{"compound": "cubic Rh3Ce", "space_group": "Pm-3m", "method": "PBE0", "net spin moment [μ_B/atom]": 0.00}
{"compound": "NaCl-type potassium iodide", "system": "cell and ions relaxed in r2SCAN+rVV10", "method": "HSE06 with spin-orbit coupling", "computed band gap Eg [eV]": 4.69, "experimental value": "band gap = 6.3 eV (rocksalt, 80 K, direct, Γ15(3/2)-Γ1 interband threshold, optical absorption)"}